InMg2NaS4 in I-42m was studied in r2SCAN, where its orientationally averaged effective hole mass (harmonic average) equals 0.842 m_0 and its highest Γ-point phonon frequency of the simulation cell equals 334.2 cm⁻¹.